Computed values

[PBEsol+DMFT] TiFeP (P-62m, hexagonal), (10-10) surface, 15.3 Å thick layer: long-time d-shell moment in the paramagnet (maximum over sites) = 1.641 Bohr magnetons, largest instantaneous d-shell magnetic moment = 2.228 Bohr magnetons
[HSEsol] La2ZnCrO6 (R-3, rhombohedral), (11-20) surface, 5.5 Å thick layer: calculated band-gap energy = 3.02 eV